{"compound": "Hf3O3N2", "space_group": "Cmcm", "system": "(010) facet, top layer 2 O, then 2 Hf, from the bulk band edges", "method": "HSE", "electron affinity (EA) [eV]": 2.4}
{"compound": "ScIr3Si7", "space_group": "R-3c", "system": "(11-23) surface, ending in Si over Sc and, on the other side, ending in Si over 2 Si", "method": "r²SCAN", "average surface energy of the two slab faces [J/m^2]": 1.60, "half the trace of the mean surface stress tensor (tensile positive) [N/m]": 2.5}
{"compound": "ZrRuIrGa", "space_group": "F-43m", "system": "(110) facet, top layer ZrRuIrGa, then ZrRuIrGa", "method": "r²SCAN", "surface energy γ [J/m^2]": 2.2}
{"compound": "CrNbF6", "space_group": "I4/mmm", "system": "(110) facet, top layer a half-occupied layer of F, then CrNbF4, from the bulk band edges", "method": "HSE", "electron affinity (EA) [eV]": 3.2}